[PET-OMat-S (machine-learned potential)] SrCa2F6 [P-31m], +1.6% biaxial strain in the (0001) plane, other dimensions held: strain-induced change in total energy = 3.807 meV per atom, average in-plane stress (tensile positive) = 2.103 GPa
[PET-OMat-S (machine-learned potential)] AlSb [F-43m], -3% uniaxial strain along [111]: strain-induced change in total energy = 7.604 meV per atom, uniaxial stress σ (positive in tension) = -2.702 GPa
[SG4] Ag2O4SiZn [Pc], +0.5% uniaxial strain parallel to [001]: strain-induced change in total energy = 0.032 meV per atom, uniaxial stress σ (positive in tension) = 0.161 GPa
[optPBE-vdW] ordered Ga0.5Al0.5As [P3m1], (0001) biaxial strain, ε = +1.5%: strain-induced change in total energy = 4.688 meV per atom, average in-plane stress (tensile positive) = 2.113 GPa